We ran PBEsol on AlIn$_{2}$YO$_{6}$ (R3, No. 146) and found that its lowest q = 0 optical phonon frequency ν$_{opt}$ (minus sign if imaginary) is 137.3 cm-1.

We ran SevenNet-l3i5 (machine-learned potential) on Ag$_{2}$Na$_{3}$F$_{5}$ (R-3m, No. 166) and found that its lowest q = 0 optical phonon frequency ν$_{opt}$ (minus sign if imaginary) is 28.33 cm-1.